{"compound": "Ru5Ni(10-10)", "space_group": "R32, rhombohedral", "system": "5.3 Å thick film", "method": "BEEF-vdW", "E_vac − EF [eV]": 4.78}
{"compound": "BaLa2PdO5", "space_group": "P4/mbm, tetragonal", "system": "In_Pd, sublattice concentration 1/4", "method": "DFT-r2SCAN", "energy of substitution [eV]": 0.89}
{"compound": "URuSb", "space_group": "P-62m, hexagonal", "system": "Ir_Ru (next to 3 Sb and 6 U), sublattice concentration 1/9", "method": "DFT (LDA)", "DOS within ~0.4 eV of EF [states/eV per atom]": 2.057, "DOS spin polarization near EF [%]": 66.53, "cell spin magnetic moment [μ_B]": 18.98, "highest spin magnetic moment among all atomic sites [μ_B]": 1.851}
{"compound": "Ba2Si(001)", "space_group": "Pnma, orthorhombic", "system": "14.9 Å thick film", "method": "r2SCAN+D3(BJ)", "calculated electronic band gap [eV]": 0.23}